Simulation summary

crystal  symmetry  functional  remark  energy of mixing ΔE<sub>mix</sub> (reference states: Cu<sub>2</sub>HgSnS<sub>4</sub> and Cu<sub>2</sub>HgGeS<sub>4</sub>, both in space group I-42m) [meV atom⁻¹]
Cu4Hg2SnGeS8  Amm2  DFT (LDA)  doubtful: it includes the strain energy of another functional's geometry  4.223